First-principles data

Calculations on Na2(O2)Cl [C2/m] with r2SCAN meta-GGA yield an effective mass of electrons of 6.20 m0.

Calculations on SmCu2O4 [C2/c] with r2SCAN meta-GGA yield an effective mass of electrons of 1.10 m0.

With r2SCAN+rVV10, we obtain for C5H8N4O6 [P-1] an effective mass of electrons of 3.70 m0.

With r2SCAN meta-GGA, we obtain for LaEuAl3O7 [P2_1] an effective mass of electrons of 0.52 m0.

With r2SCAN+rVV10, we obtain for CaAgTeBr [R-3m] an effective mass of electrons of 0.32 m0.

With r2SCAN meta-GGA, we obtain for Al8Ta6O27F [P1] an effective mass of electrons of 10.00 m0.

With r2SCAN+rVV10, we obtain for C7H12AlBCl6N2 [P21] an effective mass of electrons of 37.00 m0.

Calculations on Sr3Al2WO9 [P-3m1] with r2SCAN meta-GGA yield an effective mass of electrons of 1.50 m0.

With r2SCAN+rVV10, we obtain for CsTeSe3 [P2_1/c] an effective mass of electrons of 0.52 m0.

Calculations on tungsten(VI) oxide [Pnma] with r2SCAN meta-GGA yield an effective mass of electrons of 0.32 m0. Measurements on WO3 (P21/c) find an electron mass of 0.9 m_e (298 K, approximate value).

Calculations on PuTeCl [P2_1/m] with r2SCAN+rVV10 yield an effective mass of electrons of 26.00 m0.

Calculations on BaMg2V2O8 [I4_1/acd] with r2SCAN meta-GGA yield an effective mass of electrons of 9.40 m0.

Calculations on Tl2VCl4 [I4/mmm] with r2SCAN+U+rVV10 yield an effective mass of electrons of 0.67 m0.

With r2SCAN+U, we obtain for Ca3Fe3(AsO4)4 [P2_1/c] an effective mass of electrons of 0.51 m0.

Calculations on CsAs4F13 [I-4] with r2SCAN meta-GGA yield an effective mass of electrons of 2.60 m0.

With r2SCAN meta-GGA, we obtain for AgScMo2O8 [P-3m1] an effective mass of electrons of 2.20 m0.

Calculations on CsRa2Cr2F11 [I4/mmm] with r2SCAN+U yield an effective mass of electrons of 6.10 m0.

Calculations on C14H15NO3S [P2_1] with r2SCAN+rVV10 yield an effective mass of electrons of 5.60 m0.

Calculations on BaPbCu2F8 [I422] with r2SCAN meta-GGA yield an effective mass of electrons of 48.00 m0.

Calculations on Cs2Cd3Te4 [Ibam] with r2SCAN+rVV10 yield an effective mass of electrons of 0.22 m0.

With r2SCAN meta-GGA, we obtain for RbTl2Ga3F12 [R-3m] an effective mass of electrons of 0.73 m0.

With r2SCAN+rVV10, we obtain for K2Mg2SeS2 [C2/m] an effective mass of electrons of 0.33 m0.

With r2SCAN meta-GGA, we obtain for ThB2O5 [C2/c] an effective mass of electrons of 12.00 m0.

With r2SCAN meta-GGA, we obtain for NaLiCl2 [P4/mmm] an effective mass of electrons of 0.45 m0.